First-principles data

Calculations on a La2 Se4 Sr1(100) slab in I-42d, No. 122 with r2SCAN+rVV10 yield a specific surface energy of 0.79 J m-2. With MPB, on r2SCAN with the gap of HSE06, we obtain for Ca2 La2 O5 in Cmce, No. 64 a shortest wavelength with anomalous dispersion in a waveguide of 590 nm. With r2SCAN, we obtain for Cu1 Ni2 Si4 in R-3m, No. 166 a mean atomic volume of 13.2 Å3/atom. Calculations on a Ba2 S1(112) slab in P4/nmm, No. 129 with r2SCAN yield an electron work function of 2.12 eV. With r2SCAN, we obtain for Ag8Al in P-31m a magnetic moment of 0.00 μB per atom. Calculations on Mg1 Mn1 O6 Ti2 in R3, No. 146 with r2SCAN+U (remark: without LO-TO splitting) yield a highest optical phonon frequency at Γ of 699 1/cm. Calculations on Hf1 Mg1 O3 in R3c, No. 161 with PBE0 yield a static dielectric constant ε0 of 15.9. With Boltzmann equation in r2SCAN+U, we obtain for Mo1 O6 Y3 in R-3, No. 148 (remark: without scattering by spins) a r2SCAN+U Boltzmann-transport phonon thermal conductivity anisotropy factor (highest/lowest direction) at T = 300 K of 1.18, a smallest principal value of the lattice thermal conductivity tensor at 300 K from the Boltzmann transport equation with r²SCAN+U of 13.84 W/mK, a Tr(κph)/3 at 300 K from the phonon Boltzmann equation at the r2SCAN+U level of 15.53 W/mK and a r2SCAN+U direction-averaged lattice thermal conductivity κL for 20 nm grains at 300 K of 4.19 W/mK. Calculations on S2 Se1 Zn3 in Cc, No. 9 with G₀W₀@r2SCAN, with spin-orbit coupling where it matters, at 300 K yield a valence-band density of states mass from G₀W₀ of 0.91 m_0. Calculations on In5 P3 Te3 in Pc, No. 7 (temperature: 300) with HSE06 yield a c-axis κl at T = 300 K obtained by solving the BTE at the HSE06 level of 3.70 W/mK. With r2SCAN, we obtain for S2 Te4 Zr3 in P3m1, No. 156 a G-modulus of 15 GPa and an E-modulus of 37 GPa. With r2SCAN, we obtain for the (111) surface of Nd2Co3Al9 in Cmcm (no spin) a specific surface energy of 1.71 J m-2. With r2SCAN, we obtain for Al3 Ga2 Ta2 Zn1 in P-4m2, No. 115 a G-modulus of 104 GPa and an E-modulus of 251 GPa. Calculations on Ba3Sr4O7 in R-3m (element: Ba) with harmonic phonons in HSE06 (as a correction to r2SCAN's) yield a lowest ω_opt(Γ) from HSE06 (< 0 if imaginary) of 39 1/cm, a HSE06 hybrid-functional frequency of the top Gamma-point mode excluding the LO shift of 444 1/cm, a phonon ω_min over cell-doubling q (HSE06, < 0 if imaginary) of 22 1/cm, a HSE06 most negative phonon frequency (0 if no imaginary modes) of 0 1/cm, a HSE06 maximum phonon frequency ω_max of 447 1/cm and a first moment of the normalized HSE06 phonon DOS of 192 1/cm. With r2SCAN+D4, we obtain for Bi4SiTe7 in P-3m1 a mean atomic volume of 33.7 Å3/atom. With r2SCAN, we obtain for an Al2 Ir2 La1(001) slab in P4/nmm, No. 129 a specific surface energy of 1.54 J m-2. With r2SCAN, we obtain for C4 N3 Ti8 in C2/m, No. 12 a G-modulus of 181 GPa and an E-modulus of 438 GPa. Calculations on the (10-10) surface of HoPdZn in P-62m with r2SCAN yield a specific surface energy of 1.33 J m-2. Calculations on In1 Sb2 Te1 in P-3m1, No. 164 with LDA yield a formation energy from the elements of -0.10 eV/atom. With r2SCAN, we obtain for Ca1 Ga2 Li3 in Cmcm, No. 63 (spin-orbit: if heavy) a phonon-limited resistivity at 300 K along the most conductive direction (r2SCAN, with any spin-orbit correction) of 27.30 μΩ cm, a maximum-to-minimum directional resistivity ratio from r2SCAN with any spin-orbit coupling correction of 4.35, a phonon-limited resistivity at 77 K from the Ziman formula (r2SCAN, including any spin-orbit correction) of 7.15 μΩ cm, a relative increase in electron-phonon resistivity with temperature at 300 K in r²SCAN (spin-orbit correction included, if any) of 0.364 % per K, a Drude relaxation time at 300 K (r2SCAN, with any spin-orbit correction) of 7.7 fs and a plasma energy ħω_p calculated with r2SCAN, including any SOC shift of 3.91 eV. With r2SCAN, we obtain for C4 Ti2 V3 in C2/m, No. 12 a hyperbolic bandwidth of 0.00 eV, a chroma C* of 4, a color coordinate L* of 75, a color coordinate a* of 2, a yellowness (b*) of 3 and a minimum plasma energy over polarizations of 2.78 eV. With r2SCAN, we obtain for a B3 Fe5(114) slab in I4/mcm, No. 140 a specific surface energy of 2.72 J m-2. With HSE06, we obtain for SrGa2As2 in P2/m a theoretical min. direct gap of 0.83 eV and a theoretical band gap with SOC of 0.82 eV. With G₀W₀@r2SCAN, we obtain for Cu1 In3 Sr2 in Cm, No. 8 a τe at 2 eV (G₀W₀) of 6.2 fs, an inelastic mean free path of electrons at 2 eV from one-shot GW of 2.9 nm, an inelastic mean free path of electrons at 5 eV from one-shot GW of 0.8 nm, an inelastic lifetime τ of 2 eV holes in the G0W0 approximation of 5.1 fs and a hole IMFP at 2 eV (G0W0) of 2.0 nm. With r2SCAN, we obtain for TmRu2Ge2 in I4/mmm (remark: 4f moments left out) a magnetic moment of 0.00 μB per atom. Calculations on Cu1 S7 Si1 Sm3 in P6_3, No. 173 with r2SCAN+rVV10 yield a mass per unit volume of 5.13 g cm⁻³ and an E_hull (compound itself excluded from the hull) of -62 meV atom⁻¹. Experimentally, Cu1 S7 Si1 Sm3 (P63) has a density of 5.143 g/cm³ (hexagonal, calculated from X-ray cell). Calculations on Ga1 Mg2 N4 P1 in Pmn2_1, No. 31 (temperature: 300, mass of: Ga, mass: 27.0) with Boltzmann equation in r2SCAN, with Ga's mass set to 27 yield an average lattice thermal conductivity at 300 K (BTE, r2SCAN) with the atomic mass of one element changed of 54.53 W/mK, a largest eigenvalue of κ_lat (r2SCAN, phonon BTE, T = 300 K, one element's mass altered) of 62.43 W/mK, a lowest directional κL at 300 K (r2SCAN, phonon BTE, mass of one element altered) of 42.26 W/mK, a lattice thermal conductivity anisotropy κ_max/κ_min at 300 K with one element's mass changed (BTE, r2SCAN) of 1.48, a direction-averaged κL at 300 K without isotope scattering (r2SCAN phonon BTE, modified atomic mass for one element) of 56.70 W/mK and an average phonon linewidth-to-frequency ratio at 300 K from the r2SCAN Boltzmann transport equation with the mass of one element modified of 0.47 %. Calculations on SbSiTe3 in R-3 with fully quasi-harmonic phonons in HSE06+D3 (with r2SCAN's k-mesh correction) yield a full-QHA orientation-averaged linear expansion coefficient αL at 300 K with the HSE06 hybrid functional of 11.5 ppm/K. Calculations on a Ge1 O8 Ti3(100) slab in P2/m, No. 10 with r2SCAN yield a specific surface energy of 0.94 J m-2. Calculations on LaGe in Cmcm with r2SCAN yield a mass per unit volume of 6.52 g cm⁻³, an E_hull (compound itself excluded from the hull) of -11 meV atom⁻¹, an E_coh per atom of 4.85 eV/atom and a DOS at the Fermi level of 0.63 per eV per atom. Calculations on Ba2 S4 Th1 in Pbam, No. 55 with r2SCAN+rVV10 yield a BTE-calculated LTC along the a axis at 300 K using r2SCAN of 2.93 W/mK, a κph(300 K) parallel to b from the Peierls–Boltzmann equation at the r²SCAN level of 2.72 W/mK, a lattice contribution to the c-axis thermal conductivity at 300 K from Boltzmann transport theory at the r2SCAN level of 5.01 W/mK, a thermal-conductivity-weighted median phonon mean free path at 300 K from r2SCAN BTE calculations of 41.9 nm, a direction-averaged phonon thermal conductivity of the isotopically pure crystal at 300 K from the Boltzmann transport equation with r2SCAN of 3.57 W/mK and a four-phonon scattering fraction for heat-carrying modes at 300 K from the Boltzmann transport equation with r2SCAN of 7.0 %. Calculations on Cu1 O12 V5 in C2, No. 5 with r2SCAN+U yield a mean atomic volume of 13.2 Å3/atom.